Calculations on Hf3ZrO8 (I-42m) (+1% biaxial strain in the (001) plane) with r2SCAN yield a CBM effective mass of 0.88 m_e.
With r2SCAN, we obtain for Ag1 Ni1 Sr2 (P63/mmc, hexagonal) a heat of formation of -0.06 eV per atom.
With MS-B86bl, we obtain for CrRuPd6 (P4/mmm) an electronic density of states near the Fermi level (within about 0.2 eV) of 1.401 states/eV per atom, an electron spin polarization in an energy window around EF of 4.56 % and a maximum spin magnetic moment on a single atom of 3.309 Bohr magnetons.
Calculations on TiRu6Ge6 (P6/mmm) with r2SCAN yield a density of 9.120 g/cm3, a mean nearest-neighbour (NN) spacing of 2.510 Å, a cell parameter a of 5.423 Å, a c-axis length of 7.794 Å and an average distance from the Ru site to its 10 nearest neighbors of 2.644 Å.